LDA gives Se-doped wurtzite ZnO (4.17% anion substitution) (unstrained Zn₄₈O₄₆Se₂ supercell) (remark: not checked against measurements) a clamped static relative permittivity perpendicular to the c axis of 9.77 and a static relative permittivity ε_r along c at constant strain of 10.79.

HSE06 predicts that wurtzite-structure AlN containing 16.7 at.% beryllium and 16.7 at.% germanium relative to total cations (cell and ions relaxed to zero stress, single Al₃₂Be₈Ge₈N₄₈ SQS cell) has a clamped static relative permittivity perpendicular to the c axis of 8.66 and a static relative permittivity ε_r along c at constant strain of 9.93.

LDA predicts that wurtzite Al₀.₈₃Sc₀.₁₇N alloyed with Ga at 33.3% of the cation sites (cell and ions relaxed to zero stress, single Al₂₄Ga₁₆Sc₈N₄₈ SQS cell) has a clamped static relative permittivity perpendicular to the c axis of 9.53 and a static relative permittivity ε_r along c at constant strain of 11.44.

PBEsol gives wurtzite ZnO with Mg on 75% of the cation sites (stress-free, one quasi-random Mg36Zn12O48 cell) (remark: not checked against measurements) a clamped static relative permittivity perpendicular to the c axis of 6.39 and a static relative permittivity ε_r along c at constant strain of 7.77.

PBEsol gives w-GaN with Mg at 6.25% of the metal sites and charge-balancing vacancies at 2.08% of the N sites (cell and ions relaxed to zero stress, single Ga₄₅Mg₃N₄₇ SQS cell) (remark: not checked against measurements) a clamped static relative permittivity perpendicular to the c axis of 10.29 and a static relative permittivity ε_r along c at constant strain of 11.54.

HSE06 predicts that wurtzite GaN alloyed with Y at 8.33% of the cation sites (cell and ions relaxed to zero stress, single Ga₄₄Y₄N₄₈ SQS cell) (remark: not checked against measurements) has a clamped static relative permittivity perpendicular to the c axis of 9.79 and a static relative permittivity ε_r along c at constant strain of 11.28.

r²SCAN+rVV10 gives wurtzite-structure AlN containing 16.7 at.% calcium and 16.7 at.% silicon relative to total cations ((0001) layer biaxially strained by -2%, one Al₃₂Ca₈Si₈N₄₈ quasirandom cell, no configurational averaging) (remark: not checked against measurements) a clamped static relative permittivity perpendicular to the c axis of 8.76 and a static relative permittivity ε_r along c at constant strain of 10.95.

LDA gives wurtzite-structure Al₀.₇₅Sc₀.₂₅N containing 8.33 at.% calcium and 8.33 at.% zirconium relative to total cations (cell and ions relaxed to zero stress, single Al₂₈Sc₁₂Zr₄Ca₄N₄₈ SQS cell) a clamped static relative permittivity perpendicular to the c axis of 10.51 and a static relative permittivity ε_r along c at constant strain of 15.85.

LDA predicts that wurtzite ZnO with Be on 25% of the cation sites ((0001) film at 0% biaxial strain, one quasi-random Zn36Be12O48 cell) (remark: not checked against measurements) has a clamped static relative permittivity perpendicular to the c axis of 8.70 and a static relative permittivity ε_r along c at constant strain of 9.68.

LDA predicts that Ge-doped wurtzite AlN with Ge on 18.8% of cation sites and charge-compensating vacancies on 6.25% of cation sites (cell and ions relaxed to zero stress, single Al₃₆Ge₉N₄₈ SQS cell) has a clamped static relative permittivity perpendicular to the c axis of 8.55 and a static relative permittivity ε_r along c at constant strain of 10.69.

r²SCAN+rVV10 gives Si-doped wurtzite Al₀.₇₅Sc₀.₂₅N with Si on 6.25% of cation sites and charge-compensating vacancies on 2.08% of cation sites (cell and ions relaxed to zero stress, single Al₃₂Sc₁₂Si₃N₄₈ SQS cell) a clamped static relative permittivity perpendicular to the c axis of 9.26 and a static relative permittivity ε_r along c at constant strain of 12.28.

r2SCAN predicts that wurtzite-structure GaN containing 8.33 at.% magnesium and 8.33 at.% tin relative to total cations (cell and ions relaxed to zero stress, single Ga₄₀Mg₄Sn₄N₄₈ SQS cell) (remark: not checked against measurements) has a clamped static relative permittivity perpendicular to the c axis of 9.95 and a static relative permittivity ε_r along c at constant strain of 11.23.

r²SCAN+rVV10 predicts that wurtzite-structure AlN containing 16.7 at.% calcium and 16.7 at.% titanium relative to total cations ((0001) layer biaxially strained by -3%, one Al₃₂Ca₈Ti₈N₄₈ quasirandom cell, no configurational averaging) (remark: not checked against measurements) has a clamped static relative permittivity perpendicular to the c axis of 9.87 and a static relative permittivity ε_r along c at constant strain of 11.92.

PBEsol gives wurtzite AlN alloyed with Sc at 33.3% of the cation sites ((0001) layer biaxially strained by +1%, one Al₃₂Sc₁₆N₄₈ quasirandom cell, no configurational averaging) (remark: not checked against measurements) a clamped static relative permittivity perpendicular to the c axis of 10.10 and a static relative permittivity ε_r along c at constant strain of 15.02.

r²SCAN+rVV10 predicts that wurtzite AlN alloyed with La at 8.33% of the cation sites ((0001) layer biaxially strained by -3%, one Al₄₄La₄N₄₈ quasirandom cell, no configurational averaging) (remark: not checked against measurements) has a clamped static relative permittivity perpendicular to the c axis of 9.08 and a static relative permittivity ε_r along c at constant strain of 10.95.

r2SCAN predicts that wurtzite-structure GaN containing 25 at.% strontium and 25 at.% zirconium relative to total cations (cell and ions relaxed to zero stress, single Ga₂₄Sr₁₂Zr₁₂N₄₈ SQS cell) (remark: not checked against measurements) has a clamped static relative permittivity perpendicular to the c axis of 14.60 and a static relative permittivity ε_r along c at constant strain of 17.97.